{"formula": "PtCuAl", "sg": "Imm2, orthorhombic", "xc": "r2SCAN meta-GGA", "N(E) within ~0.2 eV of E_F [states/eV per atom]": 0.272, "⟨v_F⟩ [10⁵ m/s]": 9.768, "orientationally averaged unscreened plasma frequency [eV]": 7.309, "⟨ρλ⟩ (orientational average) [10⁻¹⁶ Ω m²]": 9.406}